Computed values

At the HSE06 level, an O vacancy in the interfacial region between Al₂O₃ and the As-terminated GaAs(001) substrate (4.0 Å into the amorphous Al2O3 from interface 1, the upper As-terminated (001) face of GaAs against Al2O3, at a site bonded to 3 Al) (remark: one site in one model; not converged with the cell's size; a lower structure may be missing; this method missed its lab check) shows an energy of the +2/0 transition level relative to the valence-band edge of GaAs of 0.14 eV, a trap depth below the GaAs conduction band edge, +2/0 transition of 1.11 eV, an E(+2/0) − E_V, with E_V of amorphous Al₂O₃ of 4.06 eV and a trap depth below the conduction band of amorphous Al₂O₃, +2/0 transition of 1.38 eV.